Q: What does vdW-DF-cx give for Ta substituting for Hf (TaHf) (8-fold site) in orthorhombic ordered Hf0.75Ti0.25O2 in Fmm2, orthorhombic (1 in 6)?
A: The maximum local spin moment is 0.431 Bohr magnetons.

Task: estimate the DFT (PBE) result for the (1 0 0) surface plane of orthorhombic FeAlF5 in Immm, orthorhombic (5.4 Å film).
Answer: maximum local spin moment 3.734 Bohr magnetons